Simulation summary

| compound | symmetry | system | theory | remark | result |
|---|---|---|---|---|---|
| rhombohedral SnAu5 | R32 | - | PBE+D3(BJ) | - | density of electronic states g(E) within roughly 0.2 eV on either side of the Fermi level 0.286 states/eV per atom |
| trigonal CuRhSbAs | P3m1 | - | PBE | - | volume per atom 18.7 Å³ per atom |
| rhombohedral Al2GaInO6 | R3 | - | SevenNet-l3i5 (machine-learned potential) | without LO-TO splitting | maximum zone-center phonon frequency (no LO-TO splitting) 670 cm-1 |
| Co3Ni2Cu3Al8 | Pmm2 | at 20 GPa | SevenNet-0 (machine-learned potential) | - | volume per atom 11.2 Å³ per atom |
| orthorhombic Ir3RhO8 | Cmmm | - | PBEsol | - | density of electronic states g(E) within roughly 0.4 eV on either side of the Fermi level 0.467 states/eV per atom |
| monoclinic ordered TiSi0.5Ge0.5 | P2/m | +1.5% (001) biaxial strain | PBEsol | - | longest Si–X distance (X = first-shell neighbor) 2.905 Å; strain perpendicular to the (001) plane -1.067 % |
| rhombohedral ZrHf2CN | R3m | - | WC | doubtful: it includes the strain energy of another functional's geometry | E_f -1.16 eV/atom |
| trigonal Mo2Nb3TiC3 | P3m1 | - | r²SCAN | - | E_f -0.51 eV/atom |
| monoclinic SnSSe | P2/m | - | r2SCAN+D3(BJ) | - | E_f -0.51 eV/atom |
| tetragonal ordered In0.5Al0.5Sb | P-4m2 | P = 8 GPa | LDA | - | volume change -11.03 % |
| trigonal Pb6Ge5Sn | P3m1 | - | LDA | - | density of electronic states g(E) within roughly 0.4 eV on either side of the Fermi level 0.512 states/eV per atom |
| tetragonal MnS | P4/nmm | P = 2 GPa | PBEsol | - | computed band gap 0.00 eV |
| orthorhombic PbTiBa2O6 | Amm2 | - | HSE06 | - | computed band gap 1.65 eV |
| hexagonal CoMnSc12Te4 | P-62m | P = 2 GPa | PBEsol | - | length of lattice vector a 7.569 Å; c-axis length 7.417 Å; ρ 5.252 g/cm^3; average nearest-neighbor distance 2.778 Å; shortest Co–neighbor distance in the first coordination shell 2.567 Å; longest Co–X distance (X = first-shell neighbor) 2.567 Å |
| Mo3WS8 | Imm2 | +1.5% biaxial strain in the (010) plane, other dimensions held | GFN1-xTB (tight binding) | doubtful: it relaxed to a cell whose proportions differ from the given one's by over 8% | directional harmonic mean hole mass ⟨1/m_h*⟩⁻¹ 0.910 m0; E_strain 4.914 meV per atom; average in-plane normal stress (+ tensile, − compressive) 2.908 GPa |
| hexagonal Sn2CoRu | P6/mmm | - | LDA | - | magnetic moment per atom 0.04 μB/atom |